- intermetallic HfZr2Pd5 (Pbam, orthorhombic): r2SCAN closest Zr–Pd contact distance 2.69 Å, closest Hf–Pd contact distance 2.74 Å, Pd–Pd nearest-neighbor distance 2.76 Å
- Ce3Pd20Ge6 (Fm-3m): r2SCAN ⟨q_Bader⟩(Ce) 1.64 e, ⟨q_Bader⟩(Pd) -0.37 e, ⟨q_Bader⟩(Ge) 0.40 e
- Ca2YZn4Si4 (calcium yttrium zinc silicide) (Immm, orthorhombic): r2SCAN plasma energy ħω_p 3.49 eV, root mean square (RMS) electron velocity on the Fermi surface 5.28 ×10⁵ m/s, product of resistivity and mean free path 22.9 ×10⁻¹⁶ Ω m², plasma frequency along the direction where it is lowest 2.25 eV, maximum plasma frequency 3.98 eV, best-axis ρλ 17.0 ×10⁻¹⁶ Ω m²
- Hg2InAlCl4 (mercury indium aluminum chloride) (Cm, monoclinic): r²SCAN+rVV10 closest Al–Cl contact distance 2.14 Å, Hg–Hg nearest-neighbor distance 3.04 Å, closest Hg–In contact distance 3.05 Å